compound; space group; functional; formation energy from the elements [eV/atom]
tricopper germanide; I4/mmm; r²SCAN+rVV10; 0.0